WNi3 (space group P63/mmc), +3.6% biaxial strain in the (11-20) plane | rSCAN | density of states within about 0.2 eV of the Fermi level 0.828 states/eV per atom
CSiTi₃ (space group Cmcm) | LDA | density of states within about 0.2 eV of the Fermi level 0.588 states/eV per atom
In₂O₂Te (space group I4/mmm), same cell size and shape as Bi₂O₂Te | SCAN+rVV10 | density of states within about 0.2 eV of the Fermi level 0.392 states/eV per atom
Mo-Pd compound MoPd₇ (space group I4/mmm) | GGA-PBEsol | density of states within about 0.2 eV of the Fermi level 0.928 states/eV per atom | shear modulus (Hill average) 85.00 GPa | Young's modulus (Hill average) 225.7 GPa | elastic constant C11 297.1 GPa | elastic constant C12 177.8 GPa | elastic constant C13 180.6 GPa
manganese sulfide (Mn₂S₃) (space group R-3c) | HSE | density of states within about 0.2 eV of the Fermi level 0.344 states/eV per atom | largest spin moment on one atom 3.461 μB
Zn-Ga-Mg compound Zn₂GaMg (space group Pmma) | r2SCAN+SOC | density of states within about 0.2 eV of the Fermi level 0.294 states/eV per atom
Co-Ni compound Co₈Ni (space group I4/mmm) | r²SCAN | density of states within about 0.2 eV of the Fermi level 0.763 states/eV per atom | spin polarisation near the Fermi level -67.99 % | shear modulus (Hill average) 102.5 GPa | Young's modulus (Hill average) 263.7 GPa | elastic constant C11 378.7 GPa | elastic constant C12 62.35 GPa
fcc Ir (space group Fm-3m), (110) in-plane biaxial strain of +3% | r²SCAN | density of states within about 0.2 eV of the Fermi level 0.980 states/eV per atom | mean Fermi velocity 7.397 10⁵ m/s | energy relative to the unstrained cell 59.09 meV/atom | mean in-plane stress, positive in tension 20.93 GPa
CSiTiW (space group R3m), (0001) in-plane biaxial strain of +2.4% | AM05 | density of states within about 0.2 eV of the Fermi level 0.631 states/eV per atom | mean Fermi velocity 3.428 10⁵ m/s
AlB2 (space group P6/mmm), +3% uniaxial strain along [11-20] | HSE | density of states within about 0.2 eV of the Fermi level 0.107 states/eV per atom | energy relative to the unstrained cell 13.37 meV/atom | uniaxial stress, positive in tension 16.26 GPa
titanium niobium ruthenium nitride (Ti₂NbRuN₄) (space group P-6m2) | HSE03 | density of states within about 0.2 eV of the Fermi level 0.427 states/eV per atom
NiAuAgIn (space group F-43m) | r²SCAN | density of states within about 0.2 eV of the Fermi level 0.415 states/eV per atom | mean Fermi velocity 8.829 10⁵ m/s
Li-Ni-Ga compound LiNiGa₆ (space group P4/mmm) | GGA-PBEsol | density of states within about 0.2 eV of the Fermi level 0.314 states/eV per atom
cadmium aluminum boride (CdAl₂B₆) (space group P6/mmm) | LDA | density of states within about 0.2 eV of the Fermi level 0.100 states/eV per atom
Ni-Cu-Ga compound Ni₂CuGa (space group P4/mmm) | WC | density of states within about 0.2 eV of the Fermi level 0.292 states/eV per atom
SiC (space group P-4m2) | GGA-PBEsol | density of states within about 0.2 eV of the Fermi level 0.209 states/eV per atom
Ge₂SiTa₂Ti₃Zr (space group Amm2) | GGA-PBEsol | density of states within about 0.2 eV of the Fermi level 0.361 states/eV per atom
tungsten molybdenum rhenium sulfide (WMo₂ReS₈), free-standing 2D crystal | GFN1-xTB (tight binding) | density of states within about 0.2 eV of the Fermi level 0.324 states/eV per atom
Hf3FeRh2 (space group P4/mmm), +2.4% biaxial strain in the (001) plane, other dimensions held | AM05 | density of states within about 0.2 eV of the Fermi level 0.789 states/eV per atom | spin polarisation near the Fermi level 19.62 % | largest spin moment on one atom 1.055 μB
Mg-Cu compound Mg₂Cu (space group Fm-3m) | rSCAN | density of states within about 0.2 eV of the Fermi level 0.440 states/eV per atom | mean Fermi velocity 10.11 10⁵ m/s
Co3Al3Si (space group R-3m) | GGA-PBEsol | density of states within about 0.2 eV of the Fermi level 0.616 states/eV per atom | spin polarisation near the Fermi level -7.29 % | shear modulus (Hill average) 95.54 GPa | Young's modulus (Hill average) 242.0 GPa | elastic constant C11 325.5 GPa | elastic constant C12 116.3 GPa
Mn-Fe-Pd compound Mn₄FePd₃ (space group Pmmm), same cell size and shape as Mn₄FeNi₃ | BEEF-vdW | density of states within about 0.2 eV of the Fermi level 0.887 states/eV per atom | spin polarisation near the Fermi level 10.09 % | largest spin moment on one atom 3.584 μB
Ca-Ag-Ga-Sn compound Ca₂Ag₂GaSn₃ (space group Cm), pressurized to 0.5 GPa | HSE | density of states within about 0.2 eV of the Fermi level 0.311 states/eV per atom
lutetium carbide (LuC₂) (space group C2/c) | HSE | density of states within about 0.2 eV of the Fermi level 0.211 states/eV per atom
CGeSi₆ (space group Amm2), +1.5% [001] uniaxial strain | MVS | density of states within about 0.2 eV of the Fermi level 0.044 states/eV per atom
Mn-Pt-Pd-Ni compound Mn₄PtPd₂Ni₃ (space group P4mm) | GGA-PBEsol | density of states within about 0.2 eV of the Fermi level 0.872 states/eV per atom | spin polarisation near the Fermi level -8.23 % | shear modulus (Hill average) 51.04 GPa | Young's modulus (Hill average) 139.6 GPa | elastic constant C11 217.9 GPa | elastic constant C12 147.1 GPa
CeLaCd3Pb3 (space group P-4m2), -1.2% biaxial strain in the (100) plane | GGA-PBEsol | density of states within about 0.2 eV of the Fermi level 1.236 states/eV per atom | energy relative to the unstrained cell 2.363 meV/atom | mean in-plane stress, positive in tension -1.183 GPa
lanthanum cobalt arsenide (LaCoAs) (space group I4₁md) | LDA | density of states within about 0.2 eV of the Fermi level 1.024 states/eV per atom
S₄Sn₂Te₂Zr (space group P-3m1), -0.75% [11-20] uniaxial strain | HSE | density of states within about 0.2 eV of the Fermi level 0.181 states/eV per atom
ruthenium silicide (RuSi) (space group Fm-3m) | HSE | density of states within about 0.2 eV of the Fermi level 0.197 states/eV per atom
NiAs-type IrSn (space group P63/mmc), -1.5% biaxial strain in the (11-20) plane | GGA-PBEsol | density of states within about 0.2 eV of the Fermi level 0.414 states/eV per atom | mean Fermi velocity 7.443 10⁵ m/s | energy relative to the unstrained cell 7.208 meV/atom | mean in-plane stress, positive in tension -3.593 GPa
U-Bi compound UBi (space group Pm-3m) | WC | density of states within about 0.2 eV of the Fermi level 2.285 states/eV per atom | mean Fermi velocity 1.120 10⁵ m/s | spin polarisation near the Fermi level 81.61 % | largest spin moment on one atom 2.397 μB; vs lab value: UBi (Fm-3m): ordered moment 3 μB (for U, neutron diffraction)